Calculated properties

BEEF-vdW on rev-vdW-DF2 geometries gives an ordered monolayer of the thiol C12H10S (R-SH → RS* + ½ H2, R = biphenyl-4-yl) on bare Cu(111) (3.64 molecules per nm², 1 per cell) (remark: not checked against measurements) a work function of the uncoated surface of 4.99 eV.